Q: What does r2SCAN+rVV10 give for orthorhombic La₂CH₂ [Pnma, orthorhombic]?
A: The volume is 17.1 A^3/atom.

Q: What does r2SCAN meta-GGA give for GdPaO4 [I41/amd]?
A: The net magnetization is 0.00 μ_B/atom.

Q: What does r2SCAN meta-GGA give for tetragonal Mo₃GeSi₅ [I4mm, tetragonal]?
A: The shear modulus is 188 GPa and the elastic modulus (E) is 435 GPa.

Task: estimate the HSE06 hybrid DFT result for monoclinic BaIn₂As₂ (barium indium arsenide) [P2/m, monoclinic].
Answer: calculated smallest valence-to-conduction band separation at the same k-point 0.70 eV

Task: estimate the r2SCAN linear response result for hexagonal Rb₂NiPdF₆ (rubidium nickel palladium fluoride) [P6₃/mmc, hexagonal].
Answer: magnon bandwidth from linear-response theory 303 meV, paramagnetic Curie temperature θp from linear-response theory -583 K, spin-wave speed c from linear-response exchange parameters 49.4 km/s and molecular-field Néel point from a linear-response calculation 793 K

Q: What does r2SCAN meta-GGA give for monoclinic Ba₂ThSb₄ (barium thorium antimonide) [C2/m, monoclinic]?
A: The volume is 39.2 A^3/atom.

Q: What does r2SCAN+rVV10 give for trigonal Cu₂TiS₂ (copper titanium sulfide) [P3̄m1, trigonal]?
A: The ΔEf is -0.63 eV atom⁻¹.

Q: What does r2SCAN meta-GGA give for tetragonal Mn₃Ni₃SbAs₂ [I4̄m2, tetragonal]?
A: The volume is 15.5 A^3/atom.